Simulation summary

C6H13Cl2NO5 in P21, no. 4 by r2SCAN+rVV10 -> electrons per atom (filled shells, C 2p) 2.6, band centre from the valence band top (filled shells, C 2p) -5.09 eV, electrons per atom (filled shells, H 1s) 0.6, band centre from the valence band top (filled shells, H 1s) -5.73 eV, electrons per atom (filled shells, O 2p) 4.8, band centre from the valence band top (filled shells, O 2p) -3.00 eV
Pd2TiIn in P4/mmm by DFT (r2SCAN) -> bulk modulus 142 GPa
Ba3ZnSn3 in C2/m, no. 12 by DFT (r2SCAN) -> bulk modulus 32 GPa
NiRuSbO6 in P-31c, no. 163 by r2SCAN+U -> largest spin moment within a sphere 1.73 μB, best other order less best altermagnet -26 meV per magnetic atom